cubic Al4Cu3GdO12 [No. 204] by r2SCAN+U => bulk modulus B 231 GPa
Fe-microcline (FeKO8Si3) by r2SCAN+U => bulk modulus B 57 GPa
orthorhombic NiO5Te2 [No. 60] by r2SCAN+U => bulk modulus B 74 GPa
rhombohedral CuGePt14 [No. 160] by PBEsol => bulk modulus B 269 GPa